DFT results

| formula | system | functional | result |
|---|---|---|---|
| gas-phase reaction In(dmp) → In + dmp | dmp: 3-dimethylaminopropyl | PBE0-D3(BJ) | d(In-C) to the leaving ligand in the reactant 2.276 Å; d(In-N) to the leaving ligand in the reactant 2.573 Å; total Wiberg-Mayer bond index to the leaving ligand 1.10; net charge on the dissociating ligand in the undissociated reactant from Bader analysis -0.47 e; electronic dissociation energy to unrelaxed fragments 298 kJ mol⁻¹ |
| gas-phase reaction In(iPr)3 → In(iPr)2 + iPr | - | PBE0-D3(BJ) | d(In-C) to the leaving ligand in the reactant 2.198 Å; total Wiberg-Mayer bond index to the leaving ligand 0.80; relaxed force constant of the dissociating bond 163 N/m; net charge on the dissociating ligand in the undissociated reactant from Bader analysis -0.39 e; electronic dissociation energy to unrelaxed fragments 253 kJ mol⁻¹ |